Simulation summary

Within PBEsol, RuTlF6 (R-3m, rhombohedral) is found to have a single-crystal elastic constant C44 of 4.56 GPa, a maximum site-projected spin moment of 1.712 μ_B, a ν_VRH of 0.332, a vL (polycrystal) of 2.198 km/s, a speed of sound (shear waves, polycrystal) of 1.102 km/s and an elastic Debye temperature θD of 145.2 K.
Within MACE-MPA-0 (machine-learned potential), Y3MnAl3Si2 (P-62m) (remark: not the ground state) is found to have a single-crystal elastic constant C44 of 80.76 GPa, a ν_VRH of 0.203, a vL (polycrystal) of 6.123 km/s, a speed of sound (shear waves, polycrystal) of 3.736 km/s and an elastic Debye temperature θD of 458.5 K.
BiInF6 (R-3, rhombohedral) was studied in PET-MAD-S 1.6 (machine-learned potential) (remark: doubtful: it relaxed to a cell whose proportions differ from the given one's by over 8%), where its single-crystal elastic constant C44 equals 27.37 GPa, its ν_VRH equals 0.175, its vL (polycrystal) equals 2.511 km/s, its speed of sound (shear waves, polycrystal) equals 1.576 km/s and its elastic Debye temperature θD equals 203.8 K.
Within PET-OMAD-S (machine-learned potential), Ca3IrAl3Si2 (P-62m, hexagonal) is found to have a single-crystal elastic constant C44 of 77.81 GPa, a ν_VRH of 0.192, a vL (polycrystal) of 6.013 km/s, a speed of sound (shear waves, polycrystal) of 3.711 km/s and an elastic Debye temperature θD of 454.1 K.
Sc2Cu3 (I4/mmm) was studied in MACE-MPA-0 (machine-learned potential), where its single-crystal elastic constant C44 equals 52.23 GPa, its ν_VRH equals 0.292, its vL (polycrystal) equals 5.103 km/s, its speed of sound (shear waves, polycrystal) equals 2.765 km/s and its elastic Debye temperature θD equals 363.9 K.
Fe3Pt (P63/mmc) was studied in MEAM (force field), where its single-crystal elastic constant C44 equals 50.21 GPa, its ν_VRH equals 0.367, its vL (polycrystal) equals 4.823 km/s, its speed of sound (shear waves, polycrystal) equals 2.213 km/s and its elastic Debye temperature θD equals 319.2 K.
Within SevenNet-l3i5+D3(BJ) (machine-learned potential), Mg2SeI2 (P-3m1, trigonal) is found to have a single-crystal elastic constant C44 of 3.24 GPa and a ν_VRH of 0.299.
KTlTe2 (I4/mcm, tetragonal) was studied in vdW-DF3-opt1, where its single-crystal elastic constant C44 equals 14.07 GPa, its ν_VRH equals 0.231, its vL (polycrystal) equals 2.517 km/s, its speed of sound (shear waves, polycrystal) equals 1.489 km/s and its elastic Debye temperature θD equals 152.7 K.
In2SnS (I-42d, tetragonal) was studied in PET-OMat-S (machine-learned potential), where its single-crystal elastic constant C44 equals 20.32 GPa, its ν_VRH equals 0.318, its vL (polycrystal) equals 3.344 km/s, its speed of sound (shear waves, polycrystal) equals 1.729 km/s and its elastic Debye temperature θD equals 180.9 K.
Sc4GaGeC2 (P-6m2, hexagonal) was studied in MACE-MPA-0 (machine-learned potential), where its single-crystal elastic constant C44 equals 60.58 GPa, its ν_VRH equals 0.218, its vL (polycrystal) equals 6.184 km/s, its speed of sound (shear waves, polycrystal) equals 3.715 km/s and its elastic Debye temperature θD equals 476.9 K.
Within SevenNet-0 (machine-learned potential), Pb2Sn2S3Se (R-3m) is found to have a single-crystal elastic constant C44 of 27.39 GPa, a ν_VRH of 0.389, a vL (polycrystal) of 3.195 km/s, a speed of sound (shear waves, polycrystal) of 1.362 km/s and an elastic Debye temperature θD of 153.2 K.
TaNb2Mo5 (I4/mmm, tetragonal) was studied in PET-MAD-S 1.6 (machine-learned potential), where its single-crystal elastic constant C44 equals 61.39 GPa, its ν_VRH equals 0.303, its vL (polycrystal) equals 4.980 km/s, its speed of sound (shear waves, polycrystal) equals 2.645 km/s and its elastic Debye temperature θD equals 345.6 K.
Within PBEsol, RbKMg2Sb2 (P4mm, tetragonal) is found to have a single-crystal elastic constant C44 of 10.32 GPa, a ν_VRH of 0.243, a vL (polycrystal) of 3.432 km/s, a speed of sound (shear waves, polycrystal) of 1.999 km/s and an elastic Debye temperature θD of 207.2 K.
SrBiO3 (R-3, rhombohedral) was studied in PBEsol, where its single-crystal elastic constant C44 equals 35.20 GPa, its ν_VRH equals 0.325, its vL (polycrystal) equals 4.740 km/s, its speed of sound (shear waves, polycrystal) equals 2.411 km/s and its elastic Debye temperature θD equals 321.7 K.
MnCuGa (P63/mmc, hexagonal) was studied in SevenNet-0 (machine-learned potential), where its single-crystal elastic constant C44 equals 27.96 GPa, its ν_VRH equals 0.302, its vL (polycrystal) equals 4.176 km/s, its speed of sound (shear waves, polycrystal) equals 2.223 km/s and its elastic Debye temperature θD equals 311.4 K.
Na4NpO5 (I4/m, tetragonal) was studied in r2SCAN (remark: doubtful), where its single-crystal elastic constant C44 equals 46.10 GPa, its ν_VRH equals 0.215, its vL (polycrystal) equals 4.548 km/s, its speed of sound (shear waves, polycrystal) equals 2.740 km/s and its elastic Debye temperature θD equals 385.0 K.
Fe4Co3 (I4/mmm, tetragonal) was studied in EAM (force field), where its single-crystal elastic constant C44 equals 127.5 GPa, its ν_VRH equals 0.331, its vL (polycrystal) equals 5.789 km/s, its speed of sound (shear waves, polycrystal) equals 2.907 km/s and its elastic Debye temperature θD equals 431.1 K.
Within PET-OMat-S (machine-learned potential), Hf5NbFe4 (P4/mmm, tetragonal) is found to have a single-crystal elastic constant C44 of 63.44 GPa, a ν_VRH of 0.305, a vL (polycrystal) of 4.520 km/s, a speed of sound (shear waves, polycrystal) of 2.393 km/s and an elastic Debye temperature θD of 313.7 K.
ZrMn6AlSn5 (P-6m2, hexagonal) was studied in PBEsol, where its single-crystal elastic constant C44 equals 73.15 GPa, its maximum site-projected spin moment equals 2.199 μ_B and its ν_VRH equals 0.231.
Within PBEsol, Sc3ZnN (R-3c, rhombohedral) is found to have a single-crystal elastic constant C44 of 58.07 GPa, a ν_VRH of 0.248, a vL (polycrystal) of 6.818 km/s, a speed of sound (shear waves, polycrystal) of 3.945 km/s and an elastic Debye temperature θD of 513.9 K.
Within MACE-MPA-0 (machine-learned potential), PbSe (P63/mmc) is found to have a single-crystal elastic constant C44 of 22.78 GPa, a ν_VRH of 0.312, a vL (polycrystal) of 2.959 km/s, a speed of sound (shear waves, polycrystal) of 1.546 km/s and an elastic Debye temperature θD of 164.8 K. Experiment gives PbSe (Fm-3m) a Poisson's ratio of 0.27 (polycrystal, PECS sintered) and a longitudinal speed of sound of 3200 m/s (300 K, ultrasonic pulse-echo). Experiment gives PbSe (NaCl type, Fm-3m) a transverse speed of sound of 1760 m/s. Experiment gives PbSe (cubic, Fm-3m) a Debye temperature of 138 K (single crystal).
Na4In3RhSe8 (R-3m, rhombohedral) was studied in PBEsol, where its single-crystal elastic constant C44 equals 21.20 GPa, its maximum zone-centre phonon frequency ω_max of the modelled cell equals 230.1 cm^-1, its energy of mixing ΔE_mix (reference states: NaRhSe2 and NaInSe2, both in space group R-3m) equals 9.331 meV per atom, its ν_VRH equals 0.259, its vL (polycrystal) equals 3.864 km/s and its speed of sound (shear waves, polycrystal) equals 2.204 km/s.
Within SevenNet-l3i5 (machine-learned potential), Ba3Sc4O9 (R-3m, rhombohedral) is found to have a single-crystal elastic constant C44 of 38.35 GPa and a ν_VRH of 0.283.
Within MACE-MPA-0 (machine-learned potential), VRu3Si2 (P4/mmm) is found to have a single-crystal elastic constant C44 of 120.6 GPa, a ν_VRH of 0.326, a vL (polycrystal) of 6.955 km/s, a speed of sound (shear waves, polycrystal) of 3.537 km/s and an elastic Debye temperature θD of 503.1 K.